transition-state theory on r2SCAN+rVV10 (no better than guessing on published processes) predicts that the initial uptake of tetrakis(dimethylamido)hafnium after the inhibitor acetic acid (100 Pa; a full layer wherever it stays) on bare W(110) vs. a-Al2O3 (7.2 OH/nm²) (gas-phase precursor at a pressure of 10 Pa) (remark: this method missed its lab check on sticking probabilities; first steps on ideal surfaces, not a film's selectivity; one patch of a glass that a learned potential made; the slab has a lower form; this approach missed its lab check on selectivity; uptake on Al2O3 is rough; uptake on W(110) is rough) has a base-10 logarithm of the uptake rate on W(110) relative to Al2O3 at 150 °C of -10.4, a base-10 logarithm of the uptake rate on W(110) relative to Al2O3 at 250 °C of -8.7 and a base-10 logarithm of the uptake rate on W(110) relative to Al2O3 at 350 °C of -7.5.